[DD-RSH-CAM] 2H-aluminum nitride, Pt_Al (remark: spin-orbit coupling matters here, and is left out; less sure for a partly filled d or f shell): transition level above valence band (+3/+2) = 0.37 eV, transition level below conduction band (+3/+2) = 6.03 eV, transition level above valence band (+2/+1) = 1.03 eV, transition level below conduction band (+2/+1) = 5.37 eV, transition level above valence band (+1/0) = 2.00 eV, transition level below conduction band (+1/0) = 4.39 eV
[HISS] quartz (silica) (No. 154), Re_Si, overall spin moment 4 μB when the defect charge is -1, 3 μB when it is -2, metastable arrangement when it is -2 (remark: the spin is unsure; this method missed its lab check): transition level above valence band (-1/-2) = 8.29 eV, transition level below conduction band (-1/-2) = 0.68 eV
[r²SCAN+rVV10 with HSE06 band edges + a hydrogenic model with r²SCAN's band mass] α-tin monoxide (No. 129), Al_Sn (remark: an unsure finite-size correction; this method missed its lab check): transition level above valence band (+1/0) = 0.26 eV, transition level below conduction band (+1/0) = 0.01 eV
[G0W0@r²SCAN + r²SCAN relaxation energies] magnesium aluminate spinel (No. 227), Cl_i (remark: a lower state may be missing; not converged with the cell's size; the carriers may be the host's own; a charge may not be stable; the host's gap may be too narrow; not checked against measurements): transition level above valence band (+2/+1) = 0.72 eV